DFT results

[DFT (PBEsol)] Co5Cu3 (Fmm2), neutral Co-on-Cu antisite defect (site 2 of 2), 32-atom supercell: density of states N(E) averaged over approximately EF ± 0.4 eV = 1.039 states/eV per atom, spin polarisation near the Fermi level = -64.83 %, net spin magnetisation per cell = 33.54 μB, largest atomic spin magnetic moment = 1.657 μB
[HSE06 hybrid DFT] Hf3AlC2 MAX phase, neutral Al vacancy, 36-atom supercell: density of states N(E) averaged over approximately EF ± 0.4 eV = 0.249 states/eV per atom
[rev-vdW-DF2] L12 FePt3 (Pm-3m) (remark: not the ground state): density of states N(E) averaged over approximately EF ± 0.4 eV = 1.152 states/eV per atom, spin polarisation near the Fermi level = -41.99 %, largest atomic spin magnetic moment = 3.138 μB [experimental value: ordered moment = 3.3 μB (Cu3Au type, for Fe, atomically ordered, neutron diffraction)]
[BLYP] CuNb2Se6, 2D form: density of states N(E) averaged over approximately EF ± 0.4 eV = 0.374 states/eV per atom